Calculated properties

When a parallel-plate capacitor of wurtzite-type Al0.67Sc0.33N(0001) with both Pt(111) plates grounded (8 cation planes thick, ordered alloy with zigzag chains of the rarer cation, fcc Pt strained to fit the film, single domain, with In in place of all the outermost cations at its top interface, polarized away from the top interface) is calculated with PBEsol on r2SCAN+rVV10 geometries (remark: the same calculation in HSE06 missed its lab check; an interface reacted), the electron barrier (interface that the polarization points away from) is 2.09 eV, the electron barrier (interface that the polarization points toward) is 1.71 eV, the hole barrier (interface that the polarization points away from) is 0.59 eV and the hole barrier (interface that the polarization points toward) is 0.97 eV.
We ran r2SCAN with semicore states on an O atom (bonded to 1 In and 2 Ga at 1.86 to 2.24 Å) in amorphous In-Ga-Zn oxide (In:Ga:Zn = 1:3:2) (defect-free, quenched sample 8) (remark: such values missed their lab check; a learned potential made the glass) and found that its quadrupole coupling C_Q of ¹⁷O is 3.69 MHz.
When cobalt (0001) surface, bare before adsorption, with 1.6 × 10¹⁴ Cl atoms/cm² adsorbed (periodic surface cell, 0.63 nm² in area) is calculated with r2SCAN+rVV10, the mean Bader charge before the modification (surface Co bonded to 1 Cl of the added atoms) is -0.02 e, the mean Bader charge after the modification (surface Co bonded to 1 Cl of the added atoms) is 0.13 e, the mean length of the intact back bonds to Co before the modification (surface Co bonded to 1 Cl of the added atoms) is 2.442 Å and the mean length of the intact back bonds to Co after the modification (surface Co bonded to 1 Cl of the added atoms) is 2.474 Å.
When an arsenic substitutional on oxygen (As_{O}) in baddeleyite (O2Zr) (on O bonded to 4 Zr at 2.21 Å on average, magnetization 0 μB per cell at charge +3 and 1 μB per cell at charge +2, not the lowest-energy form at charge +2) is calculated with r2SCAN meta-GGA (remark: it has rearranged away from the named sites; one charge is never the lowest (negative U); such energies were too low in their lab check), the vertical photoionization energy (electron release from charge +2) is 1.33 eV.
We ran LC-ωPBE-D3(BJ)/SMD//B3LYP-D4 on Ge–Si bond oxidation in GeH3-SiH3 (SiGe model cluster) by aqueous ClO⁻ (single-step oxidation in 1 M etchant, 3 extra water molecules treated explicitly) (remark: this method missed its lab check; only the oxidant's O transfer was searched, and its Cl transfer may be much faster; ωB97M-V's barriers for Ge and SiGe are far above those from measured etch rates) and found that its Gibbs energy barrier at 25 °C (largest rise from the reactants or any minimum reached first) is 84.2 kJ/mol and its log10 of the Eyring rate per bond in s⁻¹ (25 °C, 1 mol/L of etchant) is -2.0.
When interstitial Mn in HfO2 (Pca21) is calculated with DD-RSH-CAM (remark: this charge state isn't settled), the distance from the Mn atom to its nearest neighbour, O (charge -1) is 1.97 Å and the distance from the Mn atom to its nearest neighbour, O (charge -3) is 2.08 Å.
When gaseous Pt(CO)3(SMe2) (name: tricarbonyl(dimethyl sulfide)platinum) is calculated with PBE0-D3(BJ)//ωB97X-D3(BJ) (remark: not checked against measurements), the vertical ionization energy is 7.94 eV, the adiabatic ionization energy is 7.36 eV, the adiabatic electron affinity (the anion is in loosely held pieces) is 1.18 eV and the anion vertical detachment energy (the anion is in loosely held pieces) is 1.70 eV.
When an O vacancy near the interface of Al2O3 on In-terminated InAs(001) (0.2 Å into the InAs from interface 2, the lower cation-terminated (001) face of InAs against Al2O3, at a site bonded to 1 Al + 2 In) is calculated with HSE06 hybrid DFT (remark: one site in one model), the net spin moment (charge state +2) is 0.00 μB and the shortest distance across the vacancy, Al-In (charge state +2) is 4.69 Å.
When the reaction Cu(TMEDA)* + Cl* → Cu vacancy + CuCl(TMEDA)(g) (TMEDA = tetramethylethylenediamine) at a top Cu atom (originally bonded to 3 Cl) on (110) surface of CuCl (periodic surface cell, 1.60 nm² in area) is calculated with rev-vdW-DF2//r2SCAN+rVV10 (remark: not checked against measurements; the whole slab distorted, so it may not be the real surface), the desorption energy of the etch product is 1.85 eV.
We ran DFT (PBEsol) on Mg→Ni substitution (Mg in place of Ni) at the Σ3 (111)[1-10] symmetric tilt GB in CsCl-structure NiAl (one impurity atom per 0.57 nm²) (remark: not checked against measurements; the fracture surfaces are metastable) and found that its Rice-Wang change in the work of separation per solute atom (negative if embrittling) (solute at its most stable site on either fracture surface) is -1.95 eV.
When one adsorbed zinc atom at a step with a triangular microfacet (B type) on the (111) surface of iridium is calculated with transition-state theory on RPBE with r2SCAN+rVV10's prefactor (remark: the same calculation in r2SCAN+rVV10 missed its lab check on barriers), the rate per path of hopping along the step's foot (25 °C) is 4e+08 s⁻¹, the rate per path of hopping along the step's foot (100 °C) is 2.2e+09 s⁻¹, the rate per path of hopping along the step's foot (250 °C) is 1.5e+10 s⁻¹ and the rate per path of hopping along the step's foot (400 °C) is 4.5e+10 s⁻¹.
We ran PBEsol on r2SCAN+rVV10 geometries on a freestanding Hf0.5Zr0.5O2 membrane with (001) faces and 6 cation layers, derived from the polar oIII polymorph (Pca2_1) (c as polar axis, alternating Hf and Zr planes, 1×2 cell, positive face terminated by 2 OH⁻ and negative face by 2 H⁺, 1 Be for Hf with 1 O vacancy per cell of 53 Å², dopants in the outermost cation layer on the positive side) (remark: not checked against measurements; includes a lasting rearrangement of the host) and found that its solution energy (taking up wurtzite BeO and giving off monoclinic HfO2) is 0.768 eV per Be.